SnCdK2Br6 (space group R3) | DFT (r2SCAN) | elastic Debye temperature θ_D: 139.3 K